First-principles data

BLYP run on MgCu2 [Fd-3m] finished: longitudinal speed of sound = 4.69 km/s, transverse speed of sound = 2.31 km/s, Debye temperature = 311 K [expt.: Debye temperature = 336 K (C15, from elastic constants)]